{"compound": "TiNbNi2Zn2", "space_group": "P-3m1", "system": "at 5 GPa", "method": "GGA-PBEsol", "minimum optical phonon frequency ω_min at the Γ point (imaginary modes negative) [1/cm]": 106.2}
{"compound": "ordered Ba0.25Ca0.75S", "space_group": "Cmmm, No. 65", "system": "+3% shear deformation between [001] and [100]", "method": "r2SCAN meta-GGA", "minimum optical phonon frequency ω_min at the Γ point (imaginary modes negative) [1/cm]": 87.64, "average electronic part of the relative permittivity": 4.589, "mean long-wavelength refractive index": 2.142}
{"compound": "α-VIr", "space_group": "Cmmm, No. 65", "system": "uniaxial strain ε = +2.4% along [010]", "method": "GGA-PBEsol", "minimum optical phonon frequency ω_min at the Γ point (imaginary modes negative) [1/cm]": 118.4}
{"compound": "indium aluminum nitride (In2AlN3)", "space_group": "P3m1, No. 156", "system": "biaxial ε_∥ = -3%, (0001) plane", "method": "GGA-PBEsol", "minimum optical phonon frequency ω_min at the Γ point (imaginary modes negative) [1/cm]": 62.37, "κ_l,avg (300 K) [W/m-K]": 67.31, "lattice thermal conductivity perpendicular to the c axis at room temperature [W/m-K]": 78.02, "κ_L,c(300 K) [W/m-K]": 45.88, "directionally averaged lattice thermal conductivity at room temperature without isotope scattering [W/m-K]": 67.75}